Relaxed structures from a DFT study of the reaction Si-O + CH3OH → Si-OCH3 + H-O of one molecule with one Si-O bond in amorphous HfSiO4

They can include metastable forms, forms that only their symmetry keeps from distorting, and reference structures, such as a clean host or a free molecule. Many lattices were held, and may come from another functional. Learned potentials proposed many of the starting structures, and made any amorphous part.

A cell of the film with the gas or its products, at a minimum along the reaction's path (1 C, 4 H, 18 Hf, 73 O and 18 Si atoms), relaxed in r2SCAN+rVV10:
114
Lattice="11.2157 -0.1662 -0.1465 -0.1664 11.2739 -0.4924 -0.1392 -0.4889 11.7162" pbc="T T T"
O 2.48 9.559 -0.398
O 4.796 0.494 -0.079
O 0.024 6.483 -0.128
O 6.99 9.027 -0.122
Si 7.985 10.38 -0.074
Si 9.219 3.097 -0.027
O 8.552 6.814 -0.024
Si 1.919 1.956 0.105
O 0.993 3.258 0.253
O 7.697 3.539 0.311
O 5.773 5.115 0.36
Hf 6.101 7.226 0.355
O 9.487 10.308 0.504
Hf 0.173 4.864 0.975
O 7.337 0.265 1.133
O 4.556 8.008 1.108
O 0.867 8.507 1.081
O 1.726 1.055 1.453
O 9.903 2.982 1.464
Hf 2.888 9.012 1.546
Si 8.781 6.829 1.575
Hf 10.743 9.556 1.788
O 3.742 10.794 1.847
Hf 5.591 0.789 1.947
O 6.002 2.672 1.959
H 3.508 3.872 2.119
O 9.791 5.623 2.123
O 1.597 5.677 2.062
O 7.244 6.508 2.055
O 9.412 8.124 2.252
Hf 6.497 4.463 2.357
O 3.712 1.863 2.581
H 2.017 3.052 2.616
O 1.397 10.537 2.601
Si 2.649 0.544 2.729
C 3.092 3.131 2.794
O 2.672 7.942 3.189
Si 1.862 6.59 3.368
Hf 9.826 2.526 3.492
O 5.09 4.88 3.577
O 10.287 9.983 3.729
O 6.022 0.313 3.84
H 3.22 3.412 3.835
O 7.888 4.039 3.783
Si 10.333 5.689 3.752
O 0.044 1.488 3.918
O 10.871 4.208 3.909
O 0.334 6.982 3.894
O 8.46 1.244 4.05
O 2.705 0.758 4.469
O 2.644 5.687 4.452
O 9.319 6.444 4.711
Si 4.192 5.402 4.803
Si 7.09 0.941 4.854
H 3.266 1.448 4.85
Hf 10.067 8.34 4.968
Hf 0.827 0.039 5.082
O 4.975 6.755 5.194
O 8.213 8.906 5.231
O 0.95 9.372 5.285
O 6.586 2.404 5.428
Si 7.527 3.72 5.368
O 9.058 3.359 5.876
O 5.592 9.24 5.877
O 4.053 4.287 5.977
Si 7.143 9.736 6.079
O 7.341 0.022 6.176
O 6.919 4.844 6.336
Si 4.931 7.855 6.34
O 0.718 6.732 6.659
O 0.973 0.957 6.774
O 3.426 7.903 6.931
Hf 1.464 8.602 7.009
O 10.422 8.631 6.968
O 0.029 4.163 7.282
Si 9.685 3.591 7.375
Si 3.6 4.19 7.529
O 5.807 7.303 7.628
Si 0.776 5.539 7.721
O 7.506 9.45 7.665
O 3.083 2.751 7.911
O 2.42 5.314 7.923
O 1.952 10.386 7.878
O 9.33 2.222 8.164
O 8.976 4.854 8.156
Hf 6.848 5.538 8.192
O 4.766 4.967 8.387
Hf 1.913 1.206 8.487
Hf 9.443 9.188 8.612
O 10.242 -0.252 8.93
O 8.062 7.121 8.997
O 1.983 8.148 9.006
Hf 3.743 6.845 9.058
O 0.2 5.972 9.168
Si 10.152 1.326 9.257
O 0.4 2.156 9.349
O 4.543 8.905 9.315
O 3.881 0.644 9.351
Hf 6.513 8.529 9.361
Hf 2.915 10.078 9.683
O 7.12 4.426 9.833
O 10.394 7.979 9.921
Hf 9.555 5.848 9.996
O 7.953 9.921 10
O 5.635 6.721 10.073
O 5.598 2.374 10.44
O 1.658 0.347 10.633
O 2.776 6.349 10.639
Si 4.404 1.334 10.725
O 9.332 1.379 10.695
Hf 1.062 7.443 10.758
Si 6.399 3.633 11.014
O 9.725 3.926 10.994
O 3.237 2.17 11.495

A cell of the film after the reaction (1 C, 4 H, 18 Hf, 73 O and 18 Si atoms), relaxed in r2SCAN+rVV10:
114
Lattice="11.2157 -0.1662 -0.1465 -0.1664 11.2739 -0.4924 -0.1392 -0.4889 11.7162" pbc="T T T"
O -0.011 6.539 -0.254
O 6.972 9.122 -0.152
Si 8.053 10.399 -0.174
Si 9.23 3.099 -0.133
O 8.45 6.807 -0.117
Si 2.21 2.268 0.16
O 1.114 3.421 0.16
O 7.681 3.519 0.227
O 5.769 5.132 0.188
Hf 6.102 7.274 0.223
O 9.549 10.316 0.393
Hf 0.154 4.938 0.88
O 7.51 0.381 1.012
O 4.58 8.077 1.044
O 0.932 8.474 0.967
O 9.947 2.944 1.342
Hf 2.914 9.083 1.42
Si 8.675 6.794 1.484
Hf 5.734 0.737 1.736
Hf 10.726 9.421 1.666
O 3.754 10.984 1.674
O 2.455 1.907 1.759
O 5.656 2.636 1.835
O 9.747 5.642 2.011
O 1.573 5.744 1.978
O 7.144 6.452 1.958
O 9.258 8.136 2.09
Hf 6.312 4.439 2.203
O 1.362 10.688 2.247
Si 2.622 0.604 2.641
O 2.573 8.056 3.073
O 4.836 4.89 3.337
Si 1.79 6.68 3.268
Hf 9.913 2.472 3.398
O 7.734 4.11 3.604
Si 10.283 5.716 3.639
O 10.526 9.788 3.587
O 6.003 0.416 3.697
O 10.84 4.23 3.762
O 0.261 7.034 3.801
O 0.063 1.401 3.916
H 3.909 2.682 3.938
O 8.435 1.318 3.968
O 2.769 0.969 4.224
O 2.571 5.837 4.403
Si 4.131 5.52 4.638
O 9.227 6.41 4.592
Si 7.037 1.064 4.747
C 3.273 2.24 4.705
H 2.417 2.878 4.924
O 5.011 6.847 4.963
Hf 9.828 8.339 5.027
O 8.055 9.16 4.995
H 3.415 10.118 4.976
Hf 0.953 -0.091 5.069
Si 7.504 3.836 5.214
O 2.482 9.974 5.195
O 6.539 2.533 5.291
H 3.861 2.041 5.596
O 9.036 3.463 5.726
O 5.498 9.348 5.728
O 4.092 4.489 5.878
O 0.142 9.74 5.95
Si 7.034 9.903 5.981
O 7.183 0.198 6.116
O 6.922 4.955 6.205
Si 4.994 7.888 6.177
O 1.135 1.182 6.538
O 0.754 7.066 6.577
O 3.528 7.881 6.847
Hf 1.695 8.871 6.836
O 0.033 4.423 7.049
O 9.616 8.115 6.961
Si 9.724 3.742 7.199
Si 3.616 4.395 7.415
O 5.913 7.407 7.454
Si 0.773 5.792 7.559
O 7.366 9.626 7.569
O 3.168 2.949 7.83
O 2.408 5.489 7.768
O 9.528 2.357 8.01
O 8.976 4.954 8.02
O 1.859 10.586 7.957
Hf 6.875 5.645 8.059
Hf 2.004 1.374 8.245
O 4.784 5.14 8.282
Hf 9.379 9.197 8.511
O 10.167 -0.23 8.685
Hf 3.73 6.986 8.943
O 1.979 8.293 8.851
O 0.177 6.091 9.033
O 7.997 7.203 9.001
Si 10.197 1.329 9.099
O 3.868 0.759 9.228
Hf 6.475 8.645 9.236
O 4.517 9.044 9.205
O 0.512 2.009 9.326
O 7.194 4.555 9.735
Hf 2.893 10.24 9.678
Hf 9.515 5.913 9.897
O 10.359 8.039 9.867
O 7.946 9.967 9.908
O 5.579 6.856 9.974
O 5.754 2.426 10.178
O 9.346 1.429 10.522
Si 4.507 1.474 10.532
O 2.733 6.399 10.475
Hf 1.045 7.493 10.608
Si 6.469 3.692 10.861
O 9.706 3.961 10.92
O 1.86 0.379 11.103
O 2.389 9.057 11.217
O 3.429 2.447 11.261
O 4.755 0.148 11.472

A cell of the film with the gas or its products, at a minimum along the reaction's path (1 C, 4 H, 18 Hf, 73 O and 18 Si atoms), relaxed in r2SCAN+rVV10:
114
Lattice="11.2157 -0.1662 -0.1465 -0.1664 11.2739 -0.4924 -0.1392 -0.4889 11.7162" pbc="T T T"
O 2.542 9.505 -0.385
O 6.632 9.095 -0.239
O -0.019 6.521 -0.094
Si 7.861 10.196 -0.131
Si 9.165 3.168 0.012
O 8.498 6.909 0.033
O 0.029 10.857 0.035
H 1.07 -0.019 0.149
O 5.689 5.069 0.283
Hf 6.042 7.178 0.297
Si 2.328 2.244 0.368
O 1.192 3.371 0.423
O 7.625 3.555 0.376
H 9.777 0.672 0.498
O 9.116 9.619 0.597
O 7.512 0.28 1.033
C 10.743 0.535 0.953
H 0.125 1.597 0.993
Hf 0.159 4.917 1.045
O 4.523 7.933 1.135
O 0.981 8.402 1.124
O 9.882 3.034 1.49
Hf 2.927 9.048 1.576
Si 8.711 6.853 1.653
Hf 10.768 9.468 1.653
Hf 5.765 0.684 1.822
O 3.858 10.89 1.839
O 2.666 1.817 1.917
O 5.721 2.587 1.931
H 10.602 0.422 2.05
O 7.148 6.458 2.037
O 1.573 5.764 2.094
O 9.739 5.632 2.159
Hf 6.297 4.404 2.309
O 1.438 10.676 2.322
O 9.434 8.041 2.467
Si 2.783 0.554 2.905
O 2.674 8.012 3.241
O 4.797 4.789 3.427
Si 1.828 6.671 3.402
Hf 9.829 2.623 3.588
O 10.462 10.065 3.567
O 6.126 0.322 3.742
O 7.714 4.063 3.74
Si 10.297 5.784 3.783
O 0.303 7.079 3.917
O 0.078 1.644 3.995
O 10.855 4.312 3.953
O 8.491 1.289 4.119
O 2.812 0.855 4.467
O 2.512 5.726 4.515
Si 4.053 5.335 4.747
O 9.302 6.521 4.769
Hf 10.051 8.466 4.81
Si 7.083 0.965 4.854
Hf 0.988 0.162 5.017
O 4.904 6.662 5.136
O 8.217 9.062 5.086
Si 7.459 3.745 5.342
O 1.017 9.496 5.291
O 6.549 2.413 5.428
O 5.588 9.158 5.746
O 9.025 3.421 5.821
O 4.005 4.239 5.931
Si 7.099 9.74 6.001
O 7.218 0.046 6.19
Si 4.865 7.814 6.239
O 6.882 4.861 6.328
O 0.677 6.798 6.743
O 0.927 1.009 6.765
O 3.372 7.963 6.854
O 10.377 8.71 6.863
Hf 1.38 8.668 7.024
O 0.035 4.187 7.241
Si 9.686 3.633 7.324
Si 3.596 4.19 7.487
O 5.726 7.281 7.562
O 7.465 9.409 7.579
Si 0.774 5.554 7.735
O 3.06 2.788 7.946
O 2.429 5.34 7.867
O 9.425 2.239 8.101
O 8.969 4.867 8.136
O 1.736 10.443 8.094
Hf 6.822 5.547 8.181
O 4.772 4.935 8.348
Hf 1.883 1.253 8.417
Hf 9.406 9.127 8.55
O 10.1 -0.268 8.974
Hf 3.713 6.855 8.973
O 8.03 7.133 8.96
O 1.983 8.144 9
O 0.22 5.873 9.22
O 4.489 8.939 9.233
O 3.815 0.655 9.323
Si 10.101 1.313 9.265
Hf 6.439 8.524 9.262
O 0.42 1.973 9.516
Hf 2.92 10.109 9.739
O 10.403 7.901 9.828
O 7.188 4.501 9.876
Hf 9.531 5.879 10.015
O 5.601 6.703 9.989
O 7.932 9.816 9.966
O 5.767 2.337 10.259
Si 4.512 1.378 10.6
O 9.196 1.51 10.639
O 2.795 6.31 10.579
Hf 1.106 7.386 10.758
Si 6.408 3.634 10.964
O 9.706 3.979 11.059
O 1.919 0.363 11.251
O 3.482 2.399 11.344
O 4.769 0.064 11.543

A cell of the film after the reaction (1 C, 4 H, 18 Hf, 73 O and 18 Si atoms), relaxed in r2SCAN+rVV10:
114
Lattice="11.2157 -0.1662 -0.1465 -0.1664 11.2739 -0.4924 -0.1392 -0.4889 11.7162" pbc="T T T"
O 2.41 9.562 -0.38
O 6.773 8.953 -0.192
O 0.005 6.449 -0.136
Si 7.818 10.246 -0.095
Si 9.201 3.112 0.003
O 8.531 6.811 -0.027
H 10.885 1.059 0.342
O 7.689 3.568 0.344
O 5.684 5.024 0.277
Hf 5.927 7.15 0.301
H 0.289 10.974 0.287
O 1.396 3.484 0.477
O 9.265 9.975 0.495
Si 2.47 2.281 0.553
Hf 0.178 4.877 1.044
O 7.231 0.172 1.111
O 4.425 7.948 1.113
O 0.83 8.424 1.08
C 0.171 0.652 1.261
O 9.939 2.984 1.469
Si 8.66 6.803 1.583
Hf 2.789 9.019 1.605
O 1.306 1.317 1.729
Hf 10.653 9.43 1.776
O 3.65 10.816 1.834
H 10.663 0.414 1.938
Hf 5.487 0.761 1.867
O 3.443 1.84 1.851
O 5.949 2.624 1.939
O 7.099 6.459 1.984
O 9.69 5.619 2.145
O 1.518 5.783 2.13
Hf 6.284 4.44 2.343
O 9.276 8.063 2.347
O 1.341 10.503 2.484
Si 2.57 0.622 2.743
O 2.609 7.992 3.287
O 4.722 4.793 3.401
Si 1.759 6.661 3.451
Hf 9.695 2.606 3.57
O 10.335 9.98 3.675
O 5.867 0.375 3.783
O 7.696 4.099 3.796
Si 10.222 5.753 3.772
O 0.214 7.077 3.914
O 8.284 1.315 4.003
O 11.042 1.377 3.958
O 10.774 4.281 3.951
O 2.579 1.02 4.298
O 2.45 5.711 4.556
Si 4.005 5.333 4.734
Si 6.928 0.974 4.819
O 9.233 6.495 4.763
Hf 10.029 8.4 4.948
Hf 0.922 0.121 4.988
O 4.863 6.655 5.132
O 8.191 8.995 5.188
O 0.963 9.477 5.342
Si 7.415 3.727 5.38
O 6.469 2.423 5.463
O 5.545 9.152 5.746
O 8.972 3.346 5.862
O 3.993 4.235 5.917
Si 7.051 9.736 6.021
O 7.174 0.026 6.126
Si 4.843 7.8 6.245
O 6.859 4.858 6.357
O 0.966 0.991 6.745
O 0.657 6.789 6.681
O 3.353 7.955 6.868
O 10.365 8.647 6.957
Hf 1.379 8.653 7.054
O 0.016 4.171 7.236
Si 9.672 3.602 7.337
Si 3.582 4.205 7.466
O 5.706 7.276 7.568
O 7.386 9.433 7.614
Si 0.75 5.557 7.693
O 2.402 5.341 7.847
O 3.06 2.803 7.933
O 8.954 4.838 8.138
O 1.732 10.437 8.126
O 9.472 2.224 8.166
Hf 6.799 5.544 8.198
Hf 1.944 1.232 8.35
O 4.745 4.939 8.344
Hf 9.331 9.069 8.594
O 8.028 7.134 8.948
O 10.048 -0.336 8.96
Hf 3.688 6.83 8.984
O 1.968 8.121 9.005
O 3.852 0.628 9.228
O 0.192 5.915 9.167
Si 10.083 1.226 9.288
Hf 6.419 8.501 9.298
O 4.465 8.886 9.282
O 0.446 1.776 9.585
Hf 2.938 10.09 9.757
O 7.165 4.464 9.856
O 10.371 7.921 9.893
Hf 9.53 5.811 10.012
O 5.581 6.672 9.988
O 7.839 9.852 9.986
O 5.827 2.26 10.269
Si 4.508 1.357 10.53
H 1.134 0.865 10.65
O 2.78 6.322 10.602
O 9.252 1.379 10.712
Hf 1.06 7.388 10.748
Si 6.421 3.589 10.971
O 9.773 3.878 10.992
O 1.914 0.49 11.165
O 3.508 2.397 11.261
O 4.648 0.004 11.466

A cell of the film with the gas or its products, at a minimum along the reaction's path (1 C, 4 H, 18 Hf, 73 O and 18 Si atoms), relaxed in r2SCAN+rVV10:
114
Lattice="11.572 0.3556 0.354 0.3579 11.0321 -0.2844 0.3497 -0.2862 11.2527" pbc="T T T"
Si 4.56 8.452 -0.067
Hf 0.715 9.685 -0.139
O 1.323 0.447 0.065
Si 7.278 7.368 0.169
Hf 3.516 0.654 0.309
O 10.304 9.431 0.329
H 6.832 9.813 0.405
O 5.467 1.109 0.465
O 8.148 0.557 0.631
O 3.934 9.811 0.569
Si 6.978 1.678 0.754
O 11.517 3.818 0.838
O 5.793 7.908 0.79
O 2.65 4.325 0.936
Si 9.567 10.691 1.132
Si 11.115 5.282 1.533
O 10.598 0.554 1.57
O 8.037 7.134 1.618
Hf 0.399 1.617 1.739
O 1.373 9.239 1.69
O 2.527 1.704 1.808
O 0.712 5.611 2.088
O 7.086 2.231 2.268
O 7.096 4.826 2.271
Si 2.236 5.091 2.272
O 9.721 5.227 2.292
O 8.9 10.257 2.519
Si 8.268 5.882 2.588
O 4.901 3.533 2.833
O 3.329 6.146 2.849
Si 6.503 3.541 3.032
Si 0.936 9.79 3.134
Hf 3.529 2.307 3.391
O 11.313 3.248 3.398
O 0.676 0.405 3.468
O 2.173 4.021 3.509
O 4.406 0.526 3.554
O 11.042 9.561 3.791
Si 9.517 10.049 4.012
O 8.276 6.104 4.194
Si 3.361 6.201 4.48
O 1.787 9.535 4.503
O 6.868 3.541 4.602
O 8.759 8.8 4.696
Hf 0.495 3.454 4.763
O 1.858 6.644 4.945
O 2.244 2.135 4.995
O 4.205 7.525 5.012
Si 4.628 0.315 5.139
O 9.107 0.384 5.132
O 6.341 10.575 5.284
O 4.12 5.096 5.448
O 3.699 10.66 5.532
O 4.77 1.957 5.629
O 10.862 5.323 5.732
Hf 1.319 0.43 5.861
Hf 8.755 5.374 5.912
Hf 2.682 8.554 6.079
O 11.374 2.264 6.162
Si 8.341 8.362 6.193
O 6.81 7.847 6.296
O 8.805 3.391 6.375
Hf 6.578 3.11 6.534
O 1.597 4.323 6.452
Hf 0.574 6.177 6.533
Hf 3.25 3.156 6.635
Hf 5.279 6.678 6.622
O 0.634 8.241 6.553
Si 7.091 10.792 6.71
Hf 9.537 1.469 6.759
O 9.268 7.152 6.766
O 6.815 5.259 6.857
O 11.347 11.068 6.938
O 7.312 1.266 6.951
O 8.343 9.801 6.992
O 1.969 10.124 7.261
O 2.354 1.57 7.426
O 2.477 6.842 7.403
O 4.362 8.607 7.389
O 4.897 3.551 7.664
O 6.023 10.627 7.906
Si 11.803 9.862 7.998
O 4.733 6.153 8.495
Si 4.941 9.601 8.531
O 7.357 3.401 8.592
O 10.664 8.887 8.695
O 9.249 1.574 8.754
O 11.617 6.027 8.805
H 7.807 8.797 9.122
Hf 1.731 0.653 9.169
O 0.478 2.132 9.158
Hf 6.042 4.792 9.248
Hf 2.77 6.431 9.326
O 3.897 10.595 9.297
Si 8.57 2.8 9.528
O 12.201 10.592 9.52
O 2.315 4.466 9.695
O 5.513 8.651 9.71
H 9.08 9.882 9.708
H 7.393 10.427 9.724
O 9.656 3.975 9.809
C 8.053 9.575 9.831
Hf 11.563 4.266 10.019
O 1.322 7.709 10.03
Hf 10.766 7.518 10.094
O 3.098 2 10.348
O 8.945 7.11 10.391
O 4.854 3.908 10.475
O 6.96 5.825 10.567
Si 3.321 3.565 10.678
O 7.77 2.487 10.911
O 3.776 7.06 10.891
O 7.859 9.023 11.177
O 11.361 5.88 11.416

A cell of the film with the gas or its products, at a minimum along the reaction's path (1 C, 4 H, 18 Hf, 73 O and 18 Si atoms), relaxed in r2SCAN+rVV10:
114
Lattice="11.572 0.3556 0.354 0.3579 11.0321 -0.2844 0.3497 -0.2862 11.2527" pbc="T T T"
Hf 0.7 9.691 -0.143
O 1.293 0.458 0.053
O 10.87 6.188 0.204
Si 7.29 7.123 0.221
Hf 3.513 0.696 0.259
O 5.396 1.255 0.419
O 10.302 9.414 0.366
O 4.042 9.871 0.541
O 6.053 8.124 0.559
O 8.065 0.417 0.67
Si 6.962 1.61 0.717
O 11.503 3.853 0.846
O 2.665 4.298 0.975
Si 9.551 10.668 1.173
O 10.567 0.556 1.576
Si 11.105 5.307 1.561
Hf 0.391 1.607 1.74
O 8.004 6.973 1.678
O 1.419 9.256 1.662
O 2.505 1.712 1.783
O 0.742 5.662 2.038
O 7.046 2.094 2.27
O 7.191 4.66 2.306
Si 2.24 5.106 2.282
O 9.792 5.23 2.448
O 8.907 10.191 2.551
Si 8.286 5.762 2.687
O 4.914 3.523 2.855
O 3.342 6.148 2.861
Si 6.515 3.406 3.049
Si 0.963 9.775 3.111
Hf 3.507 2.313 3.361
O 11.349 3.244 3.408
O 0.687 0.391 3.459
O 2.165 4.06 3.538
O 4.388 0.56 3.554
O 11.079 9.521 3.749
Si 9.556 9.99 4.023
O 8.207 6.025 4.279
Si 3.353 6.157 4.496
O 1.797 9.512 4.485
O 6.864 3.408 4.621
O 8.838 8.713 4.698
Hf 0.5 3.455 4.785
O 2.25 2.134 4.988
O 1.857 6.609 4.976
O 4.195 7.484 5.018
Si 4.644 0.313 5.13
O 9.162 0.335 5.131
O 6.401 10.613 5.192
O 4.117 5.061 5.472
O 3.706 10.646 5.504
O 4.771 1.936 5.682
Hf 1.338 0.409 5.842
O 10.856 5.315 5.766
Hf 8.76 5.358 5.998
O 11.381 2.241 6.141
Hf 2.652 8.506 6.06
O 6.8 7.807 6.247
Si 8.331 8.331 6.181
O 8.806 3.381 6.413
O 1.585 4.3 6.493
O 0.605 8.216 6.535
Hf 3.251 3.134 6.642
Hf 6.565 3.068 6.551
Hf 0.563 6.153 6.589
Hf 5.277 6.662 6.625
Hf 9.55 1.459 6.736
Si 7.073 10.8 6.682
O 9.24 7.143 6.833
O 7.354 1.254 6.933
O 6.808 5.218 6.911
O 8.307 9.784 6.922
O 11.337 11.055 6.947
O 1.957 10.091 7.244
O 2.324 1.549 7.414
O 4.293 8.556 7.364
O 2.431 6.812 7.465
O 4.88 3.537 7.696
O 5.802 10.667 7.65
Si 11.808 9.844 7.987
Si 4.859 9.645 8.43
O 4.766 6.164 8.514
O 7.327 3.325 8.646
O 10.681 8.87 8.713
O 9.328 1.635 8.761
O 11.512 6.043 8.834
H 7.718 9.017 8.927
Hf 1.681 0.67 9.16
O 0.446 2.171 9.157
Hf 6.026 4.745 9.236
H 8.244 0.459 9.253
O 3.839 10.614 9.264
Hf 2.826 6.483 9.387
O 7.382 0.053 9.483
O 12.19 10.58 9.512
Si 8.595 2.83 9.565
O 5.508 8.725 9.574
C 8.016 9.764 9.656
O 9.63 4.057 9.782
O 2.259 4.549 9.771
H 9.076 9.673 9.815
Hf 11.543 4.301 10.041
Hf 10.693 7.541 10.134
O 1.303 7.676 10.078
O 3.033 2.038 10.317
O 4.791 3.945 10.457
O 8.802 7.349 10.476
H 7.482 9.586 10.581
Si 3.269 3.587 10.691
O 7.029 5.571 10.683
O 3.919 7.134 10.898
O 7.928 2.463 10.996
Si 5.042 8.288 11.086

A cell of the film after the reaction (1 C, 4 H, 18 Hf, 73 O and 18 Si atoms), relaxed in r2SCAN+rVV10:
114
Lattice="11.572 0.3556 0.354 0.3579 11.0321 -0.2844 0.3497 -0.2862 11.2527" pbc="T T T"
Hf 0.888 9.791 -0.136
Si 4.203 8.582 -0.004
Hf 3.393 0.715 0.216
O 3.104 9.807 0.197
O 10.411 9.416 0.29
O 5.357 0.953 0.446
O 8.059 0.29 0.536
Si 6.915 1.436 0.693
O 11.554 3.909 0.845
O 2.712 4.345 0.935
Si 9.605 10.635 1.077
H 6.045 8.928 1.156
O 5.148 8.573 1.292
O 10.547 0.62 1.511
Si 11.263 5.41 1.53
O 7.84 7.003 1.604
Hf 0.329 1.674 1.739
O 2.49 1.674 1.815
O 1.141 9.232 1.756
O 0.835 5.673 2.147
O 7.067 1.986 2.21
O 7.363 4.543 2.207
O 9.849 5.473 2.244
Si 2.348 5.124 2.278
O 9.01 10.196 2.497
Si 8.304 5.794 2.563
O 4.992 3.474 2.735
O 3.459 6.164 2.837
Si 6.593 3.347 2.966
Si 0.837 9.821 3.204
Hf 3.57 2.309 3.337
O 11.304 3.35 3.388
O 0.569 0.442 3.473
O 2.264 4.037 3.496
O 4.442 0.54 3.591
Si 9.47 10.08 4.048
O 11.007 9.58 4.061
O 8.241 6.037 4.162
O 6.89 3.361 4.548
Si 3.447 6.274 4.462
O 1.836 9.611 4.48
Hf 0.548 3.5 4.739
O 8.641 8.854 4.699
O 2.279 2.148 4.947
O 1.93 6.71 4.888
O 4.272 7.601 5.007
O 9.013 0.451 5.113
Si 4.658 0.351 5.179
O 4.195 5.158 5.425
O 6.359 10.624 5.369
O 3.728 10.69 5.56
O 4.793 1.989 5.659
O 10.918 5.378 5.731
Hf 1.333 0.486 5.823
Hf 8.813 5.431 5.902
O 11.391 2.325 6.14
Hf 2.747 8.639 6.062
Si 8.324 8.424 6.224
O 8.821 3.447 6.358
O 1.671 4.371 6.38
O 6.803 7.909 6.388
Hf 6.623 3.157 6.509
Hf 0.688 6.212 6.488
Hf 3.308 3.197 6.609
Hf 5.288 6.713 6.634
O 0.728 8.275 6.57
Hf 9.552 1.515 6.73
O 9.273 7.21 6.743
O 6.849 5.294 6.795
Si 7.118 10.846 6.79
O 11.347 11.097 6.877
O 7.32 1.329 7.029
O 8.382 9.856 7.031
O 1.966 10.212 7.225
O 2.608 6.845 7.326
O 2.368 1.644 7.38
O 4.374 8.674 7.425
O 4.944 3.622 7.667
Si 11.834 9.922 7.963
O 6.085 10.641 8.009
O 4.788 6.21 8.521
O 7.439 3.502 8.633
O 10.69 8.931 8.64
Si 4.905 9.688 8.565
O 9.313 1.625 8.722
O 11.772 6.09 8.794
O 0.5 2.302 9.043
Hf 1.673 0.757 9.104
H 7.588 8.421 9.079
O 0.634 10.297 9.132
O 3.85 10.77 9.176
Hf 6.065 4.829 9.258
Hf 2.809 6.447 9.281
Si 8.574 2.758 9.575
O 2.411 4.494 9.657
H 8.951 9.387 9.679
H 7.325 10.026 9.798
O 1.462 7.844 9.932
O 5.297 8.795 9.863
C 7.914 9.122 9.855
O 9.636 3.902 10.031
Hf 11.525 4.352 10.052
Hf 10.97 7.629 10.063
O 3.131 2.064 10.338
O 9.315 6.686 10.371
O 4.941 3.906 10.497
O 6.867 6.023 10.574
Si 3.386 3.623 10.67
O 7.692 2.261 10.851
O 3.784 6.922 10.948
O 1.537 0.406 11.238
O 7.737 8.548 11.16
Si 7.999 6.933 11.258
O 11.665 6.002 11.412

A cell of the film with the gas or its products, at a minimum along the reaction's path (1 C, 4 H, 18 Hf, 73 O and 18 Si atoms), relaxed in r2SCAN+rVV10:
114
Lattice="11.572 0.3556 0.354 0.3579 11.0321 -0.2844 0.3497 -0.2862 11.2527" pbc="T T T"
Si 4.745 8.546 -0.075
Hf 0.679 9.585 -0.023
O 1.27 0.362 0.18
O 10.827 6.134 0.24
Si 7.27 7.057 0.245
O 8.276 11.092 0.311
Hf 3.457 0.611 0.399
O 5.365 1.075 0.434
O 10.304 9.272 0.507
Si 6.93 1.359 0.747
O 6.046 8.02 0.711
O 4.03 9.783 0.678
O 11.579 3.807 0.882
O 2.751 4.292 1.063
Si 9.481 10.531 1.215
O 10.453 0.494 1.619
Si 11.18 5.261 1.567
O 8.057 6.758 1.648
Hf 0.34 1.504 1.846
O 1.361 9.182 1.811
O 2.467 1.65 1.921
O 0.788 5.661 2.031
O 7.078 1.845 2.296
O 7.335 4.401 2.295
Si 2.262 5.088 2.354
O 9.906 5.105 2.496
Si 8.386 5.547 2.644
O 8.863 10.097 2.632
O 4.976 3.369 2.813
Si 6.569 3.197 3.045
O 3.288 6.15 3.021
H 5.083 7.872 3.01
H 6.861 7.947 3.123
Si 0.91 9.703 3.269
Hf 3.509 2.295 3.459
O 11.333 3.164 3.494
O 0.62 0.317 3.555
O 2.141 4.012 3.58
O 4.376 0.518 3.673
C 5.935 7.877 3.684
O 11.021 9.441 3.895
Si 9.504 9.95 4.123
O 8.303 5.869 4.246
H 6.846 6.24 4.349
O 5.932 6.613 4.427
H 5.881 8.707 4.38
O 6.874 3.245 4.622
Si 3.189 6.127 4.66
O 1.722 9.481 4.672
Hf 0.491 3.423 4.855
O 8.756 8.73 4.894
O 2.231 2.13 5.093
O 1.656 6.518 5.058
O 9.109 0.314 5.19
Si 4.601 0.318 5.262
O 3.918 7.487 5.259
O 6.325 10.57 5.398
O 3.941 4.988 5.575
O 3.668 10.659 5.634
O 4.741 1.942 5.75
O 10.822 5.266 5.803
Hf 1.315 0.416 5.988
Hf 8.788 5.328 6.063
O 11.354 2.223 6.226
Hf 2.539 8.53 6.324
Si 8.42 8.38 6.446
O 8.793 3.38 6.462
Hf 6.548 3.061 6.573
O 1.477 4.262 6.641
Hf 5.327 6.74 6.596
O 6.889 7.897 6.645
Hf 3.204 3.171 6.731
Hf 0.439 6.135 6.676
Hf 9.523 1.427 6.812
O 0.507 8.221 6.78
Si 7.101 10.797 6.817
O 6.807 5.208 6.863
O 9.357 7.126 6.921
O 7.33 1.26 6.997
O 11.295 11.039 7.05
O 8.391 9.86 7.149
O 1.923 10.161 7.398
O 2.318 1.562 7.54
O 4.317 8.615 7.516
O 2.321 6.802 7.57
O 4.888 3.507 7.737
O 6.002 10.705 7.981
Si 11.653 9.865 8.166
O 4.725 6.127 8.461
Si 4.959 9.645 8.602
O 7.316 3.315 8.7
O 9.271 1.553 8.789
O 11.359 5.996 8.903
O 10.473 8.956 8.88
O 0.401 2.097 9.226
Hf 5.979 4.727 9.229
Hf 1.675 0.634 9.277
Hf 2.823 6.435 9.442
O 3.862 10.567 9.397
Si 8.539 2.701 9.623
O 5.693 8.766 9.736
O 12.152 10.536 9.656
O 2.227 4.508 9.854
O 9.572 3.91 9.964
Hf 11.483 4.235 10.086
O 1.276 7.613 10.145
Hf 10.604 7.525 10.196
O 3 1.988 10.458
O 4.755 3.922 10.454
O 8.704 7.431 10.51
O 7.011 5.536 10.674
Si 3.248 3.549 10.772
O 3.967 7.129 10.886
O 7.854 2.197 11
